First-principles data

Rb3LuF6 in C2/c; r2SCAN meta-GGA; enthalpy of formation -3.55 eV atom⁻¹
hexagonal IrPt2B3 in P-6m2, No. 187; r2SCAN meta-GGA; total magnetic moment per atom 0.00 μ_B/atom
trigonal Mg2Ti4C3O3 in P-3m1, No. 164; DFT (PBEsol); ρ(300 K) for 8 nm × 8 nm wire 28.2 μΩ cm
rhombohedral Li3FeF6 in R3, No. 146; r2SCANh; calculated lowest direct bandgap 4.58 eV; density 3.25 g/cm3
tetragonal LaFe2Ge2 in I4/mmm, No. 139; r2SCAN+rVV10; cell volume per atom 18.1 Å³/atom
monoclinic LaIn2I5 in P21/m, No. 11; r2SCAN+rVV10; minimum energy separation to the next conduction band for states near the CBM 0.02 eV; closest approach in energy of the top valence band to the next lower band around the VBM 0.00 eV; energy of the lowest opposite-spin conduction state above the conduction band minimum 0.00 eV; magnitude of the exchange splitting of the valence band edge 0.00 eV; hole effective mass averaged in the layer plane 0.35 m0
Ti17O24S10 in C2; HSE06 hybrid DFT; calculated energy band gap 1.35 eV
NbBeZnB2 in I-4m2; r2SCAN meta-GGA; cell volume per atom 9.8 Å³/atom
tetragonal LaRu2P2 in I4/mmm, No. 139; r2SCAN, fully quasi-harmonic; r2SCAN full-QHA average linear CTE at room temperature 8.5 10⁻⁶/K
Fr2HfCl6 in Fm-3m; r2SCAN meta-GGA; density 4.60 g/cm3; formation energy with respect to competing phases -68 meV/atom
orthorhombic CaZnAl in Pnma, No. 62; r2SCAN meta-GGA; spectral bandwidth of optical hyperbolicity 0.00 eV; C* (CIE L*C*h) 4; L* 84; redness (a*) -2; colour coordinate b* 4; minimum plasma energy over polarizations 3.21 eV
NaIr2Si2 in I4/mmm; DFT (PBEsol); cell volume per atom 16.1 Å³/atom
SrMgH4 in Cmc21; r2SCAN+rVV10; density 2.62 g/cm3; formation energy with respect to competing phases -4 meV/atom; E_coh 2.69 eV atom⁻¹
hexagonal YB3O6 in P63/m, No. 176; r2SCAN, of the electrons alone, at long wavelengths; index of refraction 1.509; optical anisotropy Δn 0.071
Cs3AsO4 in Cm; r2SCAN meta-GGA; total magnetic moment per atom 0.00 μ_B/atom
hexagonal YNiSi in P-6m2, No. 187; r2SCAN, from the optical spectrum; ħω_p (Drude) 5.21 eV